Computed values

We ran DFT-PBEsol on tetragonal RhCo2Ni2Al5 in P4/mmm and found that its bulk modulus B_0 is 188 GPa.
When ScRuZn5 in P4/mmm is calculated with DFT-PBEsol, the bulk modulus B_0 is 96 GPa.
We ran DFT-PBEsol on V2GaS4 in I41/amd and found that its bulk modulus B_0 is 96 GPa.
We ran DFT-r2SCAN on trigonal CsCdInCl6 in P312 and found that its bulk modulus B_0 is 17 GPa.
We ran rigid-ion Morse (force field) on tetragonal SrLi2O2 in I4_1/amd and found that its bulk modulus B_0 is 61 GPa.
When monoclinic Ni3Au2Ga2 in C2/m (with the lattice vectors of Pd3Au2Ga2) is calculated with DFT-PBEsol, the bulk modulus B_0 is 74 GPa.
We ran DFT-r2SCAN on CdZr3O in Cmcm and found that its bulk modulus B_0 is 131 GPa.
We ran DFT-PBEsol on monoclinic Ag2AuSb4 in C2/m and found that its bulk modulus B_0 is 81 GPa.